First-principles data

crystal; space group; method; ΔHf [eV per atom]; measured
cubic La6Cu16InAl6; #225; r²SCAN; -0.28; -
trigonal diindium selenide; #164; r2SCAN+D4; -0.39; -
rock-salt calcium monoselenide; -; r2SCAN+rVV10; -2.34; formation enthalpy = -368.4 kJ/mol
Ca6MgCu5PbP5; P-62m; r2SCANh; -0.87; -
triclinic Y18MnMo5O36; #2; r2SCAN+U; -3.47; -
triclinic Bi6As10O23; #1; r2SCAN+rVV10; -1.31; -
tetragonal Li2MgHfO4; #115; r²SCAN; -2.99; -
tetragonal Cs3HfIBr6; #127; r2SCAN+rVV10; -1.87; -
AuVO4; C2/c; HSE06; -1.36; -
monoclinic Zr6C5; #12; r²SCAN; -0.97; -
monoclinic TiWO5; #12; r2SCAN+rVV10; -2.71; -
Cu3Fe2IrO6; C2/m; r²SCAN; -1.01; -
Sc2Se2S; C2/m; r²SCAN; -2.04; -
Ir3Si; I4/mcm; r²SCAN; -0.40; formation enthalpy = -36.7 kcal/mol (298 K)
monoclinic Li7Zn4InSi4S16; #3; r²SCAN; -1.03; -
tetragonal LuV31C31H; #107; r²SCAN; -0.53; -
Ir9O; Cmcm; r²SCAN; 0.07; -
spinel CoCr2O4; Fd-3m; HSE06; -2.20; formation enthalpy = -342.1 kcal/mol, or -2.119 eV/atom (298 K)
MgZn3Te4; I-42m; r²SCAN; -0.68; -
hexagonal dinickel silicide; #189; r²SCAN; -0.53; Ni2Si (anti-PbCl2 type, low-temperature form, Pnma): formation enthalpy = -132 kJ/mol, or -0.455 eV/atom (298 K)
hexagonal tungsten dinitride; #194; HSE06; -0.26; -
monoclinic bismuth sesquioxide; #5; HSE06; -1.08; Bi2O3 (P21/c): formation enthalpy = -577 kJ/mol (298 K)
orthorhombic Sr2Mn2O4Se; #62; HSE06; -2.29; -
NaSr5Mn6O18; P63/mcm; r²SCAN; -2.46; -
CsTlTi2O5; Cm; HSE06; -2.54; -
NiAu6Zn; Fm-3m; r²SCAN; -0.01; -
Ba2CoRuO6; P63/mmc; r²SCAN; -2.05; -
tetragonal RbAl2SbTe2; #115; optB86b-vdW; -0.57; -
tetragonal cobalt mononitride; #136; r²SCAN; 0.23; -
monoclinic KZnH3; #15; r²SCAN; -0.23; -
tetragonal Ta2NiOs3Rh2; #115; r²SCAN; -0.35; -
monoclinic CaVSi2O6; #15; r2SCAN+U; -3.07; -